{"compound": "WC-type NbN", "space_group": "P-6m2", "system": "+1% uniaxial strain along [1-100]", "method": "PBEsol", "average lateral strain [%]": -0.225}